| Compound | Symmetry | Functional | Cell volume per atom [Å³/atom] |
|---|---|---|---|
| TaCrF6 | #123 | GGA-PBEsol | 15.9 |
| NiPtCo4 | #25 | MACE-MPA-0 (machine-learned potential) | 11.9 |
| Zr2Mg | #12 | EAM (force field) | 22.5 |
| V5Si | #65 | GGA-PBEsol | 12.8 |
| ZnRu4Ti3 | #166 | GGA-PBEsol | 13.8 |
| Zr3Nb3Pt2 | R32 | PET-OMAD-S (machine-learned potential) | 18.1 |
| InAu2IrSc4 | #12 | GGA-PBEsol | 18.9 |
| Sc4AgZn | P4/mmm | r2SCAN+rVV10 | 21.2 |
| Zn2Au4Ce | #139 | GGA-PBEsol | 18.1 |
| TiZrI5Br | #8 | optB88-vdW | 35.9 |
| Hg4Po3Te | #221 | r²SCAN | 30.0 |
| Ir2Mn3CrTi6 | #38 | r²SCAN | 14.0 |